DFT results

| formula | space group | case | method | remark | result |
|---|---|---|---|---|---|
| WC-type HfS | P-6m2 | (11-20) surface, 10.1 Å film | DFT-HSE06 | doubtful: it includes the strain energy of another functional's geometry | γ_surf 2.10 J/m2 |
| TaScBa2O6 | P4/mmm | - | DFT-HSE06 | - | volume 13.9 Å3/atom |
| ZnMn2O6 | P-31m | - | DFT-PBEsol | - | lowest optical phonon frequency at Γ (imaginary shown as negative) 150.0 cm^-1 |
| SiTe | R-3m | sheet, 2 layers | r2SCAN+rVV10 | - | avg. NN distance r_NN 2.671 Å; height difference Δz between the highest and lowest atoms 12.48 Å; mean layer spacing 7.997 Å |
| delafossite InAgO2 | - | Re-on-Ag substitution (Re(Ag)), 1 out of 7 | PBEsol+SOC | doubtful: the moment doesn't fit the electron count, so bands are partly filled on this k-mesh | total magnetic moment per cell 3.371 μ_B; maximum local spin moment 2.703 μ_B; magnitude of the largest atomic orbital magnetic moment 0.276 μ_B |
| Al2CuPd(1 1 0) slab | Fm-3m | t_film = 12.7 Å | r2SCAN+SOC | - | work function 4.79 eV |
| pyrochlore iridate Ir2Y2O7 | - | F-on-O substitution (F(O)) (next to 2 Ir), 1 out of 28 | DFT-HSE06 | doubtful: it includes the strain energy of another functional's geometry | ΔE_sub -1.23 eV |
| CuPd3Se6 | R3 | Cl-on-Se substitution (Cl(Se)) (site 1 of 2), 1 out of 24 | DFT-PBEsol | - | ΔE_sub -0.16 eV |
| Al6Cu3Sr2 | P-62m | - | HSEsol+SOC | - | calculated energy gap 0.00 eV |
| CuSrO2 | Cmcm | Rb-on-Sr substitution (Rb(Sr)), 25% Rb doping | DFT-r2SCAN | - | electronic density of states near the Fermi level (within about 0.4 eV) 0.178 states/eV per atom |
| Pt2Nb(1 1 0) slab | Immm | t_film = 9.1 Å | r2SCAN+SOC | - | electronic density of states near the Fermi level (within about 0.2 eV) 0.574 states/eV per atom |
| alpha-Cu3V2O8 | P-1 | - | PBEsol+DMFT | - | max. long-lived d moment (PM state) 0.875 μ_B |
| tetragonal CaSi2 | - | Sr-on-Ca substitution (Sr(Ca)), 1 out of 18 | DFT-r2SCAN | - | lattice parameter a 4.273 Å; unit-cell edge length c 13.53 Å; average nearest-neighbor distance at the 12-coordinate dopant site 3.219 Å; change in average atomic volume 0.642 % |
| 3C-SiC | - | Cu-on-Si substitution (Cu(Si)), 1 out of 27 | PET-OMat-S+D3(BJ) (machine-learned potential) | - | ΔE_sub 5.28 eV |
| Ti3Zr3Sc2P4 | Pmm2 | - | PBEsol+DMFT | - | max. long-lived d moment (PM state) 0.251 μ_B; maximum short-time (τ = 0) d-shell moment 1.659 μ_B; QP mass enhancement 1.113 |
| Pt7MnSi2(1 0 0) slab | I4/mmm | t_film = 5.9 Å | DFT-r2SCAN | not the ground state | electronic density of states near the Fermi level (within about 0.2 eV) 0.539 states/eV per atom; spin polarisation near the Fermi level 1.06 %; maximum local spin moment 4.384 μ_B |